Simulation summary

Task: estimate the r²SCAN+rVV10 result for Ag4I3Br (space group I-42m, No. 121).
Answer: energy of formation -0.27 eV/atom

Task: estimate the r2SCAN result for La2Cu3Ag (space group Fmmm).
Answer: interband ε2 (0.5 eV) 46, interband ε2 (0.75 eV) 47, interband ε2 (1 eV) 55, interband ε2 (1.25 eV) 41, interband ε2 (1.5 eV) 18 and interband ε2 (2 eV) 6.1

Task: estimate the r²SCAN+rVV10 result for C10H16ClN3O3 (space group P-1, No. 2).
Answer: electron mass (at 14° from the normal to the ac plane) 11 m_e and electron mass (at 7° from c) 37 m_e

Task: estimate the r2SCAN result for BaMgB12 (space group Fm-3m, No. 225).
Answer: electrons per atom (filled shells, Ba 5p) 5.9, band centre from the valence band top (filled shells, Ba 5p) -12.28 eV, electrons per atom (filled shells, B 2p) 2.6 and band centre from the valence band top (filled shells, B 2p) -4.41 eV

Task: estimate the r2SCAN result for Y2CoGe3 (space group Cm).
Answer: mean interband ε2 from 800 to 2500 nm 36

Q: What does r2SCAN give for Pd5Au2Zn (space group I4/mmm, No. 139)?
A: The electrons per atom (filled shells, Pd 4d) is 9.4, the band centre from the Fermi level (filled shells, Pd 4d) is -2.34 eV, the electrons per atom (filled shells, Au 5d) is 9.7, the band centre from the Fermi level (filled shells, Au 5d) is -4.23 eV, the electrons per atom (filled shells, Zn 3d) is 10 and the band centre from the Fermi level (filled shells, Zn 3d) is -7.17 eV.

Task: estimate the r2SCAN result for ScHf2Zr3 (space group P-62m, No. 189).
Answer: quadrupole coupling size (Hf) 763 MHz, highest NQR line (Hf) 164 MHz, field gradient Vzz (Zr) 5.58 ×10²¹ V/m², field gradient's asymmetry (Zr) 0.01, quadrupole coupling size (Zr) 23.7 MHz and highest NQR line (Zr) 7.12 MHz

Task: estimate the r²SCAN+rVV10 result for Cs2SrBr3Cl (space group Immm, No. 71).
Answer: hole mass (along b) 4.4 m_e, hole mass (along c) 4.6 m_e and hole mass (along a) 10 m_e

Q: What does r²SCAN+rVV10 give for bismuth antimonide (space group Imm2, No. 44)?
A: The plasmonic quality −ε1/ε2 at 633 nm is 0.34, the sunlight absorbed by an opaque piece is 24 %, the daylight through a 10 nm film is 9 %, the width of hyperbolic range is 0.18 eV and the mean interband ε2 from 800 to 2500 nm is 91.

Task: estimate the r2SCAN result for NaBiCrMoO8 (space group I-4, No. 82).
Answer: field gradient's asymmetry (Cr) 0.00, quadrupole coupling size (Cr) 13.5 MHz, highest NQR line (Cr) 6.75 MHz, field gradient Vzz (Mo) 3.97 ×10²¹ V/m², field gradient's asymmetry (Mo) 0.00 and quadrupole coupling size (Mo) 2.11 MHz

Task: estimate the r²SCAN+U result for Mg3Mn5O4(BO3)4 (space group P1, No. 1).
Answer: electron density of states mass 5.7 m_e, effective density of conduction states at 300 K 3.4e+20 per cm³, distance to the next conduction band of its spin 0.10 eV, distance to the conduction bottom of the other spin 0.11 eV, hole mass 5.9 m_e and hole density of states mass 4.0 m_e

Task: estimate the r²SCAN+rVV10 result for C14H10N6 (space group P-1, No. 2).
Answer: mean Bader charge (C) 0.24 e, mean Bader charge (H) 0.09 e and mean Bader charge (N) -0.71 e

Task: estimate the r2SCAN result for NiRhSn2 (space group Pnnm, No. 58).
Answer: mean Bader charge (Ni) -0.33 e, mean Bader charge (Rh) -0.80 e and mean Bader charge (Sn) 0.57 e

Task: estimate the r²SCAN+rVV10 result for PaHCl2 (space group P6_3/mmc, No. 194).
Answer: plasma frequency 0.30 eV, rms Fermi velocity 1.53 ×10⁵ m/s, resistivity times mean free path 928 ×10⁻¹⁶ Ω m², lowest plasma frequency 0.02 eV, highest plasma frequency 0.36 eV and resistivity times mean free path along best axis 621 ×10⁻¹⁶ Ω m²

Q: What does r2SCAN give for La3MgAg2 (space group P4/mmm, No. 123)?
A: The mean Bader basin volume (La) is 27.5 Å³, the mean Bader basin volume (Mg) is 28.1 Å³ and the mean Bader basin volume (Ag) is 31.7 Å³.

Q: What does r2SCAN give for TiPt14Cu (space group P4/mmm, No. 123)?
A: The unscreened plasma energy of free electrons is 4.75 eV, the least unscreened plasma energy over polarisations is 4.25 eV, the plasmonic quality −ε1/ε2 at 633 nm is 0.74, the sunlight absorbed by an opaque piece is 25 %, the daylight through a 10 nm film is 15 % and the width of hyperbolic range is 0.00 eV.